Simulation summary

Formula & System & Theory & Remark & Result \\
\hline
organosilicate glass (SiCOH) with two methyl groups to three Si (modelled as Si27C18O45H54) & reaction Si-CH3 + CH3OH → Si-OCH3 + CH4 of one molecule with one Si-CH3 bond, at one 1.83 Å bond picked for a low transition state, with the attacked Si bonded to 3 O and 1 C, and the leaving C to 3 H and 1 Si at angles of 111°, 111° and 111° to the bond & PBE0-D3(BJ) on r2SCAN+rVV10 geometries & the same calculation in r2SCAN+rVV10 missed its lab check on reaction energies; the glass is a bond-switching model & E$_{products}$ − E$_{reactants}$ (free molecule and empty glass as reactants, byproduct removed to the gas phase) -1.13 eV \\
otherwise clean Si$_{0.5}$Ge$_{0.5}$(001)-(2×1) strained to the Si lattice constant (−2.0%) & reaction SiH2Cl* → SiH2* + Cl* (decomposition of an adsorbed fragment; the group's Cl moves to a surface Si atom that is three or more bonds from its site, and its Si atom bonds to a surface Ge atom that is two bonds from its site) at the two atoms of one dimer (Si-SiH2Cl and Si-Cl), 2.36 nm² surface cell & HSE06-D3(BJ)//r2SCAN+rVV10 & not checked against measurements; one random arrangement of the alloy; the reference surface relaxed to a lower form & reaction energy to the product at the most stable site found -0.44 eV \\
reaction AlH(Me-amd)* → Al(Me-amd)* + H* on Co(0001) & Me-amd: N,N'-dimethylacetamidinate & RPBE//rev-vdW-DF2 & this method puts whole depositions too far uphill & ΔE$_r$ (each adsorbed species calculated separately) -0.15 eV \\
amorphous SiO$_2$ with 4.1×10¹⁴ OH/cm² & reaction O-[C5H15N2Si]* + Hf(NMe2)4 → O-Hf(NMe2)3* + [C5H15N2Si]NMe2 (Hf(NMe2)4 = tetrakis(dimethylamido)hafnium) at a full inhibitor layer of tris(dimethylamino)(methyl)silane (bound by SiMe(NMe2)3 + H* → SiC5H15N2* + C2H7N; 1.4 per nm²), 1.45 nm² supercell & optB88-vdW//r2SCAN+rVV10 & not checked against measurements; one patch of a glass that a learned potential made; the separated products may be too high; the slab has a lower form & reaction energy from the separated reactants to the separated products -0.18 eV \\
decomposition of surface-bound CHC to surface-bound C2 and H on Ru(0001) with 3.9 coadsorbed CN per nm² & surface cell area 1.02 nm² & optB88-vdW//rev-vdW-DF2 & not checked against measurements & ΔE$_r$ (each adsorbed species calculated separately) 0.79 eV \\
reaction Ni(Me-amd)* + H* → Ni* + HMe-amd* on Ni-terminated δ-Ni2Si(100) (axes b < a < c) & HMe-amd: N,N'-dimethylacetamidine, Me-amd: N,N'-dimethylacetamidinate & rev-vdW-DF2 & this method puts whole depositions too far uphill & ΔE$_r$ (each adsorbed species calculated separately) 0.03 eV \\
the reaction Ti(CH3CH(CH3)OH)(CH3CH(CH3)O)2(NH2)* → Ti(CH3CH(CH3)O)2(NH2)* + CH3CH(CH3)OH* on N/Ti-terminated TiN(100) & - & r2SCAN+rVV10//rev-vdW-DF2 & this method puts whole depositions too far uphill & ΔE$_r$ (each adsorbed species calculated separately) 0.39 eV \\
CH$_3$C(CH)N(ads) → CH$_2$C(CH)N(ads) + H(ads) on the Mo(111) surface & - & rev-vdW-DF2 & not checked against measurements & ΔE$_r$ (each adsorbed species calculated separately) 0.14 eV \\
otherwise clean Si(001)-(2×1) surface & reaction AsH2* → AsH* + H* (decomposition of an adsorbed fragment; the group's H moves to a surface Si atom that is two bonds from its site, and its As atom bonds to a surface Si atom that is two bonds from its site) at the two atoms of one dimer (Si-AsH2 and Si-H), 2.36 nm² surface cell & r2SCAN+rVV10 & not checked against measurements; a bare dimer is flat rather than buckled in some state & reaction energy to the product at the most stable site found -0.90 eV \\
CH$_3$CH$_2$CH$_3$(ads) → CH$_3$CH$_2$CH$_2$(ads) + H(ads) on the Ir(111) surface & - & RPBE//rev-vdW-DF2 & not checked against measurements & ΔE$_r$ (each adsorbed species calculated separately) 0.26 eV \\
MoO(OH)* + H* → MoO* + H$_2$O* on Si-terminated Mo$_5$Si$_3$(110) & - & RPBE//rev-vdW-DF2 & this method puts whole depositions too far uphill & ΔE$_r$ (each adsorbed species calculated separately) 1.02 eV \\
CCCC(C)O* → CCCCC* + O* on the Al-terminated θ-CuAl$_2$(001) surface & - & optB88-vdW//rev-vdW-DF2 & not checked against measurements; the surface itself rearranges & ΔE$_r$ (each adsorbed species calculated separately) -1.44 eV \\
α-AlF$_3$(01$\bar{1}$2), 5c site & ligand transfer F* + SiCl2(CH3)2 → Cl* + SiFCl(CH3)2, which hands Cl to a top Al atom (originally bonded to 5 F), 1.92 nm² surface cell & ωB97M-V//r2SCAN+rVV10 & not checked against measurements; the ligand ends on another atom & reaction energy from the separated reactants to the separated products -0.14 eV; E$_{des}$ of the gaseous product 1.07 eV \\
elementary step *Al(CH$_3$CH(CH$_2$)CH$_3$)3F → *Al(CH$_3$CH(CH$_2$)CH$_3$)3 + *F over the Al-terminated RuAl (100) facet & - & r2SCAN+rVV10//rev-vdW-DF2 & this method puts whole depositions too far uphill & ΔE$_r$ (each adsorbed species calculated separately) 0.59 eV \\
I atom transfer from adsorbed SiH$_3$I to the Si-terminated CoSi$_2$(111) surface, leaving SiH$_3$* & - & RPBE//rev-vdW-DF2 & not checked against measurements & ΔE$_r$ (each adsorbed species calculated separately) -0.94 eV \\
the reaction Al(CH3CH(CH2)CH3)3Cl* → Al(CH3CH(CH2)CH3)2Cl* + CH3CH(CH2)CH3* on Al/Ir-terminated IrAl(110) & - & r2SCAN+rVV10//rev-vdW-DF2 & this method puts whole depositions too far uphill; a bond is so stretched that an adsorbate may be little more than its pieces; an adsorbate has partly split & ΔE$_r$ (each adsorbed species calculated separately) -1.52 eV \\
AlN(0001) with three NH$_2$ and one NH$_3$ per four surface Al atoms & reaction N-H* + HfCp2Cl2 → N-Hf(C5H5)2Cl* + HCl (HfCp2Cl2 = dichlorobis(cyclopentadienyl)hafnium), 1.00 nm² supercell & r2SCAN+rVV10 & not checked against measurements; crowded by its periodic images; the polar slab has an unscreened field & reaction energy from the separated reactants to the separated products 1.49 eV \\
bare Pt(111) surface & reaction Mo(cht)(CO)3 → C10H7MoO3* + H* (by C-H scission; Mo(cht)(CO)3 = tricarbonyl(cycloheptatriene)molybdenum), 1.07 nm² supercell & RPBE//r2SCAN+rVV10 & not checked against measurements; its electronic state is in doubt & reaction energy to the adsorbed products, relative to the separated reactants -0.01 eV \\
amorphous HfO$_2$ with 6.7×10¹⁴ OH/cm² & reaction O-H* + HfCl4 → O-HfCl3* + HCl at a full inhibitor layer of trimethoxy(phenyl)silane (bound by SiPh(OMe)3 + H* → SiC8H11O2* + CH4O; 2.5 per nm²), 1.19 nm² supercell & ωB97M-V//r2SCAN+rVV10 & not checked against measurements; one patch of a glass that a learned potential made; other bonds change too & reaction energy to the adsorbed products, relative to the separated reactants 0.00 eV; reaction energy from the separated reactants to the separated products 0.02 eV \\
a-InGaZnO$_4$ surface, OH coverage 6.9 nm⁻² & reaction O-H* + O-Si(SiCl3)Cl2* → (O)2Si(SiCl3)Cl* + HCl (later ligand exchange; following O-H* + Si2Cl6 → O-Si(SiCl3)Cl2* + HCl; the grafted Si is bonded to one O of the surface; SiCl3 = trichlorosilyl), 1.16 nm² surface cell & r2SCAN+rVV10 & not checked against measurements; may be largely strain; one patch of a glass that a learned potential made & ΔE$_{rxn}$ (separated products) 0.26 eV; E$_{rxn}$, adsorbed final state, no desorption -0.22 eV; product desorption energy 0.47 eV \\
H atom transfer from adsorbed AlH(CH$_3$)$_2$Br to the Al-terminated Al$_3$Ti(110) surface, leaving Al(CH$_3$)$_2$Br* & - & RPBE//rev-vdW-DF2 & this method puts whole depositions too far uphill; an adsorbate has partly split & ΔE$_r$ (each adsorbed species calculated separately) 0.08 eV \\
the reaction AlI* + H* → Al* + HI* on Al-terminated Al3Ta(110) & - & RPBE//rev-vdW-DF2 & this method puts whole depositions too far uphill; the surface itself rearranges & ΔE$_r$ (each adsorbed species calculated separately) 0.94 eV \\
amorphous Si4O5N2 & reaction Si-N + HF → Si-F + H-N of one molecule with one Si-N bond, at one 1.73 Å bond picked as typical, with the attacked Si bonded to 2 O and 2 N, and the leaving N to 3 Si at angles of 107° and 129° to the bond & rev-vdW-DF2 on r2SCAN+rVV10 geometries & the same calculation in r2SCAN+rVV10 missed its lab check on reaction energies; a learned potential made the glass; the attacked bond doesn't fully break & reaction energy relative to the gas-phase molecule and the pristine glass (negative = exothermic) 0.43 eV \\
hydroxylated monoclinic ZrO2(-111), with 4.5 bridging OH per nm², carrying the product of O-H* + MoO2Cl2 → O-MoO2Cl* + HCl & reaction MoO2Cl* + H2 → (MoO2Cl·H2)* (with its H-H bond parted), 1.33 nm² supercell & HSE06-D3(BJ)//r2SCAN+rVV10 & not checked against measurements; a structure isn't fully relaxed; the precursor's own reaction is doubtful & reaction energy to the adsorbed products, relative to the separated reactants -0.54 eV \\